Computed values

With r2SCAN, we obtain for MnSc₃S₆ (R3) an electrons per atom (filled shells, Mn 3d) of 5.2, a band centre from the Fermi level (filled shells, Mn 3d) of -3.36 eV, an electrons per atom (filled shells, Sc 3d) of 1.6, an electrons per atom (filled shells, S 3p) of 4.8 and a band centre from the Fermi level (filled shells, S 3p) of -2.71 eV. With r2SCAN+U, we obtain for Li₄Ti₃V₃Sb₂O₁₆ (P1) an electrons per atom (filled shells, Sb 5p) of 1.4, a band centre from the valence band top (filled shells, Sb 5p) of -5.15 eV, an electrons per atom (filled shells, O 2p) of 5.0 and a band centre from the valence band top (filled shells, O 2p) of -4.19 eV. With r2SCAN, we obtain for Ba₂CuGa₄Ge₃ (P-4m2) an electrons per atom (filled shells, Ba 5p) of 5.9, a band centre from the Fermi level (filled shells, Ba 5p) of -13.87 eV, an electrons per atom (filled shells, Cu 3d) of 9.8, a band centre from the Fermi level (filled shells, Cu 3d) of -2.91 eV, an electrons per atom (filled shells, Ga 4s) of 1.3 and a band centre from the Fermi level (filled shells, Ga 4s) of -6.35 eV. Calculations on La₂Ni₄PdP₃ (P-4m2) with r2SCAN yield an electrons per atom (filled shells, La 5d) of 2.3, an electrons per atom (filled shells, La 4f) of 0.2, a band centre from the Fermi level (filled shells, La 4f) of -2.12 eV, an electrons per atom (filled shells, Ni 3d) of 8.9, a band centre from the Fermi level (filled shells, Ni 3d) of -1.96 eV and an electrons per atom (filled shells, Pd 4d) of 9.3. Calculations on La₂Ni₄AgGe₃ (P-4m2) with r2SCAN yield an electrons per atom (filled shells, Ag 4d) of 9.7, a band centre from the Fermi level (filled shells, Ag 4d) of -5.32 eV, an electrons per atom (filled shells, Ge 4s) of 1.4, a band centre from the Fermi level (filled shells, Ge 4s) of -8.90 eV, an electrons per atom (filled shells, Ge 4p) of 3.1 and a band centre from the Fermi level (filled shells, Ge 4p) of -3.05 eV. With r2SCAN, we obtain for Mg₇Bi (Fm-3m) an electrons per atom (filled shells, Bi 6s) of 1.9, a band centre from the Fermi level (filled shells, Bi 6s) of -11.33 eV, an electrons per atom (filled shells, Bi 6p) of 4.7 and a band centre from the Fermi level (filled shells, Bi 6p) of -3.17 eV. With r2SCAN, we obtain for LaIrAl₁₁ (C2/m) an electrons per atom (filled shells, La 5d) of 2.5, a band centre from the Fermi level (filled shells, La 5d) of -2.77 eV, an electrons per atom (filled shells, La 4f) of 0.2, a band centre from the Fermi level (filled shells, La 4f) of -1.28 eV, an electrons per atom (filled shells, Ir 5d) of 8.2 and a band centre from the Fermi level (filled shells, Ir 5d) of -3.85 eV. With r2SCAN, we obtain for LaPd7P2 (I4/mmm) an electrons per atom (filled shells, La 5d) of 2.2, a band centre from the Fermi level (filled shells, La 5d) of -3.29 eV, an electrons per atom (filled shells, La 4f) of 0.2, a band centre from the Fermi level (filled shells, La 4f) of -3.02 eV, an electrons per atom (filled shells, Pd 4d) of 9.2 and a band centre from the Fermi level (filled shells, Pd 4d) of -3.43 eV. Calculations on ZrFe₄Cu (F-43m) with r2SCAN yield an electrons per atom (filled shells, Zr 4d) of 3.3, a band centre from the Fermi level (filled shells, Zr 4d) of -2.43 eV, an electrons per atom (filled shells, Fe 3d) of 6.8, a band centre from the Fermi level (filled shells, Fe 3d) of -2.54 eV, an electrons per atom (filled shells, Cu 3d) of 9.7 and a band centre from the Fermi level (filled shells, Cu 3d) of -3.02 eV. With r2SCAN, we obtain for Hf₂AlSn₃ (Amm2) an electrons per atom (filled shells, Hf 5d) of 3.3, a band centre from the Fermi level (filled shells, Hf 5d) of -2.27 eV, an electrons per atom (filled shells, Al 3p) of 2.1, a band centre from the Fermi level (filled shells, Al 3p) of -3.66 eV, an electrons per atom (filled shells, Sn 5s) of 1.3 and a band centre from the Fermi level (filled shells, Sn 5s) of -7.78 eV. With r2SCAN, we obtain for Pd4Pt2Ga (P1) an electrons per atom (filled shells, Pd 4d) of 9.3, a band centre from the Fermi level (filled shells, Pd 4d) of -2.75 eV, an electrons per atom (filled shells, Pt 5d) of 9.0, a band centre from the Fermi level (filled shells, Pt 5d) of -3.09 eV, an electrons per atom (filled shells, Ga 4s) of 1.1 and a band centre from the Fermi level (filled shells, Ga 4s) of -7.23 eV. Calculations on Ba₅Sn₂As (I4/mcm) with r2SCAN yield an electrons per atom (filled shells, Ba 5p) of 6.0, a band centre from the Fermi level (filled shells, Ba 5p) of -14.52 eV, an electrons per atom (filled shells, Sn 5s) of 1.7, a band centre from the Fermi level (filled shells, Sn 5s) of -6.92 eV, an electrons per atom (filled shells, Sn 5p) of 4.1 and a band centre from the Fermi level (filled shells, Sn 5p) of -1.53 eV. Calculations on CuSb₂Xe₄F₂₀ (I-4) with r2SCAN+U+rVV10 yield an electrons per atom (filled shells, Xe 5p) of 4.6, a band centre from the valence band top (filled shells, Xe 5p) of -1.91 eV, an electrons per atom (filled shells, F 2p) of 5.6 and a band centre from the valence band top (filled shells, F 2p) of -2.35 eV. Calculations on LaCuAgZn3 (P-6m2) with r2SCAN yield an electrons per atom (filled shells, La 5d) of 2.9, a band centre from the Fermi level (filled shells, La 5d) of -2.00 eV, an electrons per atom (filled shells, La 4f) of 0.2, a band centre from the Fermi level (filled shells, La 4f) of -1.99 eV, an electrons per atom (filled shells, Cu 3d) of 9.8 and a band centre from the Fermi level (filled shells, Cu 3d) of -3.09 eV. Calculations on Ti₂TaPd₉ (P4/mmm) with r2SCAN yield an electrons per atom (filled shells, Ti 3d) of 2.7, a band centre from the Fermi level (filled shells, Ti 3d) of -2.84 eV, an electrons per atom (filled shells, Ta 5d) of 3.7, a band centre from the Fermi level (filled shells, Ta 5d) of -4.04 eV, an electrons per atom (filled shells, Pd 4d) of 9.2 and a band centre from the Fermi level (filled shells, Pd 4d) of -3.97 eV. Calculations on BaSr₂ (I4/mmm) with r2SCAN yield an electrons per atom (filled shells, Ba 5p) of 6.0 and a band centre from the Fermi level (filled shells, Ba 5p) of -14.77 eV.